Simulation summary

T-phase (P4mm) BaTiO3 (001) layer between two grounded Ir (001) contacts, 17 cation planes thick, ending in BaO, fcc Ir strained to fit the film, abrupt single-domain model, at the interface that the polarization points away from
functional: r2SCAN+rVV10
remark: not checked against measurements
number of contacts from film O to electrode Ir, normalized by interface area: 6.4 per nm²
minimum distance between O in the film and Ir in the electrode: 2.06 angstrom
average O(film)–Ir(electrode) contact distance: 2.06 angstrom
number of contacts from film Ba to electrode Ir, normalized by interface area: 31.8 per nm²
minimum distance between Ba in the film and Ir in the electrode: 2.85 angstrom
average Ba(film)–Ir(electrode) contact distance: 3.62 angstrom

a shorted capacitor of polar (Pca21) HfO2 (111) between Ir(111) electrodes, 6 cation planes thick, fcc Ir strained to fit the film, abrupt single-domain model, polarization counted from cubic fluorite, at the interface that the polarization points toward
functional: r2SCAN+rVV10
remark: not checked against measurements
number of contacts from film O to electrode Ir, normalized by interface area: 6.7 per nm²
minimum distance between O in the film and Ir in the electrode: 2.04 angstrom
average O(film)–Ir(electrode) contact distance: 2.10 angstrom
number of contacts from film Hf to electrode Ir, normalized by interface area: 31.2 per nm²
minimum distance between Hf in the film and Ir in the electrode: 2.89 angstrom
average Hf(film)–Ir(electrode) contact distance: 3.32 angstrom